Calculated properties

| formula | system | theory | remark | activation barrier from the adsorbed reactant [eV] | energy of the transition state less that on the clean surface, both relative to the gas [eV] |
|---|---|---|---|---|---|
| elementary step CCHCHCHC(C)CHC* → CCHC(C)CHCHCC* + H* on O-covered Ru(0001) with 3.9 preadsorbed O atoms per nm² | 1.02 nm² surface supercell | r²SCAN+rVV10//rev-vdW-DF2 | the same calculation in rev-vdW-DF2 missed its lab check on clean surfaces' barriers | 1.74 | 1.40 |